Within r²SCAN+rVV10, m-phase HfO₂ with P21/c symmetry (coherent with the (101) plane of the polar phase at +1% biaxial strain, in its own most stable orientation) (remark: the monoclinic phase is strongly distorted) is found to have a monoclinic angle of 93.0 degrees, a volume per cation site of 35.83 Å³ and a mean in-plane stress (positive if tensile) of 3.4 GPa.
Within r²SCAN+rVV10, monoclinic ZrO₂, space group P21/c, with Ge substituted on 25% of the cation sublattice (zero external stress, random alloy modelled by one Zr₂₄Ge₈O₆₄ SQS) (remark: the monoclinic phase is strongly distorted) is found to have a monoclinic angle of 96.3 degrees and a volume per cation site of 33.67 Å³.
HfO₂ in the monoclinic P21/c phase, La substituting on 6.25% of cation sites and F on 3.12% of anion sites (zero external stress, random alloy modelled by one Hf₃₀La₂O₆₂F₂ SQS) was studied in r²SCAN+rVV10, where its monoclinic angle equals 98.9 degrees and its volume per cation site equals 35.17 Å³.
Within r²SCAN+rVV10, P21/c monoclinic ZrO₂ with 12.5% Gd and 6.25% Si cation-site substitution and 3.12% compensating O-site vacancies (zero external stress, random alloy modelled by one Zr₂₆Gd₄Si₂O₆₂ SQS) is found to have a monoclinic angle of 99.0 degrees and a volume per cation site of 35.72 Å³.